Calculated properties

Calculations on an O atom (bonded to 2 In, 1 Ga and 1 Zn at 1.87 to 2.35 Å) in amorphous In-Ga-Zn oxide (In:Ga:Zn = 3:1:1) (defect-free, quenched sample 2) with r²SCAN (remark: such values missed their lab check; a learned potential made the glass) yield a ¹⁷O C_Q of 2.74 MHz and a quadrupole asymmetry parameter η of 0.72. With r2SCAN on r2SCAN+rVV10 geometries, we obtain for a surface N atom (bonded to 2 H, and to C of the adsorbate; accepting an H bond from N; 0.7 Å above the adsorbate-free surface's top heavy atom) beside reacted W(CO)6 (turned into C6H2NO6W (with NH2 from the slab, on Si)) on (0001) face of beta-Si3N4 bearing 6.0 NH2 and 6.0 NH species per square nanometre (at a coverage of 0.67/nm²) (remark: other products may be lower) a N Bader charge (ground state) of -1.35 e and a net Bader charge of the core-ionized nitrogen atom, core-hole charge included of -1.33 e. Calculations on the reaction SiFCl2Br(g) + e⁻ → SiFCl2(g) + Br⁻(g) with r2SCAN-D4//ωB97X-D3(BJ) (remark: not checked against measurements) yield a thermodynamic threshold energy at 0 K of 0.62 eV. Calculations on the gas-phase reaction SnMe3Et → SnHMe3 + C2H4 with PBE0-D3(BJ) yield a magnitude of the imaginary vibrational frequency at the first-order saddle point of 887 cm-1, a transition-state C-H bond length (bond being broken) of 1.740 Å, a transition-state Sn-C bond length (bond being broken) of 2.520 Å and a Sn-H distance of the forming bond at the TS of 1.946 Å.